Computed values

Task: estimate the LDA on r2SCAN+rVV10 geometries result for a free-standing (101) film of 6 cation layers cut from tetragonal (P42/nmc) Hf0.5Zr0.5O2 (indexed on a 3.6 × 3.6 × 5.2 Å cell, Hf and Zr in alternate planes, with 2 H2O taken up on each face, doped with 2 N for O and 1 O vacancy per 45 Å² cell, dopants in the outermost cation layer at the face with the higher vacuum level before doping) (remark: not checked against measurements).
Answer: N solution energy E_sol (NH3 as source, H2O as by-product) 1.439 eV per N

Q: What does r2SCAN on r2SCAN+rVV10 geometries give for a free-standing (001) film of 6 cation layers cut from monoclinic (P21/c) ZrO2 (2×1 cell, bare, doped with 1 N for O and 1 F for O per 54 Å² cell, dopants in the middle layers) (remark: not checked against measurements)?
A: The solution energy of nitrogen for host + HF + NH3 → N-doped host + H2O is 1.825 eV per N and the absolute change on doping in the vacuum-level difference between the two faces is 0.12 eV.

Q: What does one-shot HSE06 on r2SCAN+rVV10 orbitals and geometries give for an isolated slab with 6 metal-atom layers built from bulk P21/c HfO2 in the (111) orientation (bare, doped with 2 N for O and 1 O vacancy per 49 Å² cell, dopants in the outermost cation layer) (remark: not checked against measurements)?
A: The N solution energy E_sol (NH3 as source, H2O as by-product) is 2.488 eV per N.